Computed values

Q: What does hybrid DFT (HSE06) give for the Hᵢ–N_O pair in monoclinic hafnium oxide (space group P2₁/c) (at the O site with 3 Hf neighbors (average distance 2.08 Å), spin moment 1 μB in the +1 charge state and 0 μB in the 0 charge state) (remark: one charge is never the lowest (negative U); the host also self-traps holes; such barriers missed their lab check, and real ones can be far lower)?
A: The classical capture barrier from the configuration-coordinate curves (hole capture at charge 0) is 0.00 eV and the Marcus capture barrier (hole capture at charge 0) is 0.00 eV.